Computed values

MN15 run on C4H8CuN2O4 [P21/c] finished: calculated electronic band gap = 5.5 eV
HSE06 hybrid DFT run on Mg4S3Se3Sn2 [Cm] finished: calculated electronic band gap = 1.3 eV
PBEsol+DMFT run on FeLi4P2 [Immm] finished: calculated electronic band gap = 0.9 eV
HSE06 hybrid DFT run on AsSY3 [P21/m], with the lattice vectors of Sc3AsS finished: calculated electronic band gap = 0.0 eV